Simulation summary

Crystal  Symmetry  System  Functional  Remark  Result
VMo2Se2Te4  P3m1  neutral Se_Te defect (site 1 of 4), 36-atom host supercell  r2SCAN+rVV10  doubtful: the moment doesn't fit the electron count, so bands are partly filled on this k-mesh  total magnetization of the cell 4.153 μB; largest on-site spin moment 1.260 μB
In3AlN4  Pm  Hg substituting for Al (site 1 of 2), 1 in 4  DFT-PBEsol  doubtful  total magnetization of the cell 0.281 μB; largest on-site spin moment 0.102 μB
GeS2  I-42d  Au_Ge defect, substituted fraction x = 1/10  DSH  -  total magnetization of the cell 1 μB
copper zinc tin selenide Cu2ZnSnSe4  I-42m  Ir_Cu defect, substituted fraction x = 1/8  DFT-r2SCAN  doubtful: the moment doesn't fit the electron count, so bands are partly filled on this k-mesh  total magnetization of the cell 0.963 μB; largest on-site spin moment 0.475 μB
antiferrodistortive TiSrO3  -  Au_Ti defect, substituted fraction x = 1/8  r2SCAN+D3(BJ)-ATM  doubtful  total magnetization of the cell 0.111 μB; largest on-site spin moment 0.049 μB
calcium tantalum oxide Ca2Ta2O7  C2/m  Zr_Ta defect, substituted fraction x = 1/6  DFT-r2SCAN  -  total magnetization of the cell 1 μB; largest on-site spin moment 0.406 μB
MgSiO3 post-perovskite  Cmcm  Sc substituting for Mg, 1 in 6  DFT-r2SCAN  -  total magnetization of the cell 1 μB; largest on-site spin moment 0.577 μB
CuN3C3H4Cl  P-1  neutral Cu_i defect, 24-atom host supercell  r2SCAN+D3(BJ)  -  total magnetization of the cell 1 μB; largest on-site spin moment 0.202 μB
lithium manganese bromide Li2MnBr5  Cm  Ni_Mn defect, substituted fraction x = 1/4  DFT-PBEsol  -  total magnetization of the cell 3 μB; largest on-site spin moment 3.589 μB
3R-InSe  -  vanadium at the Se position (site 1 of 2), substituted fraction x = 1/14  rVV10  -  total magnetization of the cell 2.997 μB; largest on-site spin moment 2.423 μB
lithium niobium oxide LiNb3O8  Cm  Mg_Li defect, substituted fraction x = 1/4  DFT-r2SCAN  doubtful  total magnetization of the cell 0.500 μB; largest on-site spin moment 0.142 μB
ZnCd5S5Te  P3m1  Ag_Cd defect (site 3 of 5), substituted fraction x = 1/20  AM05  doubtful: the moment doesn't fit the electron count, so bands are partly filled on this k-mesh  total magnetization of the cell 0.552 μB; largest on-site spin moment 0.046 μB
CaLaFe2O6  R32  neutral Fe vacancy, 40-atom cell  DFT-r2SCAN  -  total magnetization of the cell 27.69 μB; largest on-site spin moment 3.640 μB
cristobalite-type GeO2  P41212  Pt_Ge defect, substituted fraction x = 1/8  DFT-r2SCAN  -  total magnetization of the cell 2 μB; largest on-site spin moment 0.780 μB
AlTa2C MAX phase  -  Fe_Al defect, substituted fraction x = 1/8  DFT-PBEsol  doubtful  total magnetization of the cell 2.958 μB
cesium chromium vanadium chloride CsCrVCl6  P312  neutral Va_Cl defect, 27-atom host supercell  r2SCAN+rVV10  -  total magnetization of the cell 19 μB; largest on-site spin moment 3.508 μB
zinc gold fluoride ZnAu2F8  P21/c  Ag_Zn defect, substituted fraction x = 1/4  DFT-r2SCAN  -  total magnetization of the cell 1 μB; largest on-site spin moment 0.559 μB
Ga8Te3Se4S  P1  As_Te defect (site 1 of 3), substituted fraction x = 1/6  r2SCAN+D3(BJ)  doubtful: the moment doesn't fit the electron count, so bands are partly filled on this k-mesh  total magnetization of the cell 0.556 μB; largest on-site spin moment 0.040 μB
Na2KAsI6  R3  Zn_As defect, substituted fraction x = 1/4  r2SCAN+D3(BJ)  -  total magnetization of the cell 1 μB; largest on-site spin moment 0.098 μB
CoAl2S4  I41/amd  Hg substituting for Al, 1 in 8  DFT-r2SCAN  not the ground state; doubtful: the moment doesn't fit the electron count, so bands are partly filled on this k-mesh  total magnetization of the cell 11.34 μB; largest on-site spin moment 2.402 μB
strontium thorium bromide SrThBr6  -  S_Br defect (next to 2 Th) in a sheet, substituted fraction x = 1/24  DFT-PBEsol  -  total magnetization of the cell 1 μB; largest on-site spin moment 0.575 μB
GaIn3Se3S  -  Zn_Ga defect in a sheet, substituted fraction x = 1/4  WC  -  total magnetization of the cell 1 μB; largest on-site spin moment 0.241 μB
copper bismuth hafnium sulfide CuBiHfS4  Imma  neutral V_Hf defect, 28-atom host supercell  WC  -  total magnetization of the cell 0.007 μB; largest on-site spin moment 0.001 μB
ilmenite-type ZnTiO3  R-3  Ni substituting for Zn, 25% Ni  TASK  -  total magnetization of the cell 2 μB; largest on-site spin moment 1.718 μB
SrAsH  P21/m  Si_As defect, substituted fraction x = 1/16  BEEF-vdW  doubtful  total magnetization of the cell 0.497 μB; largest on-site spin moment 0.104 μB
SnC2O4  C2/c  P_C defect, substituted fraction x = 1/12  DFT (LDA)  -  total magnetization of the cell 1 μB; largest on-site spin moment 0.335 μB
MgZn7O8  C2  neutral Zn vacancy (site 4 of 4), 32-atom cell  DFT-r2SCAN  -  total magnetization of the cell 2 μB; largest on-site spin moment 0.317 μB
Al2Ga2NP3  P3m1  C_P defect (next to 1 Al and 3 Ga), doped with 16.7% carbon  BLYP  doubtful  total magnetization of the cell 0.054 μB; largest on-site spin moment 0.023 μB
stannite Cu2ZnSiTe4  I-42m  V substituting for Si, 1 in 4  DFT-PBEsol  -  total magnetization of the cell 1 μB; largest on-site spin moment 1.384 μB
BaH4O3  Pmc21  neutral V_H defect (site 3 of 3), 32-atom host supercell  DFT-PBEsol  -  total magnetization of the cell 1 μB; largest on-site spin moment 0.282 μB
zinc telluride ZnTe  P6422  Mo_Zn defect, substituted fraction x = 1/12  DFT-r2SCAN  -  total magnetization of the cell 2 μB; largest on-site spin moment 1.737 μB
2H-SnS2  -  Mn_Sn defect, substituted fraction x = 1/9  r2SCAN+rVV10  -  total magnetization of the cell 3 μB; largest on-site spin moment 3.211 μB